compound; system; functional; remark; segregation energy from layer 8 to the first subsurface layer (negative if favourable) [eV]; E_seg, L8 → L3 (negative if favorable) [eV]
H/Ge(111); neutral Te atom on Ge's site, cell cross-section 1.25 nm² parallel to the surface; r2SCAN+rVV10; "this method missed its lab check; includes a rearrangement of the surface"; -0.96; -0.86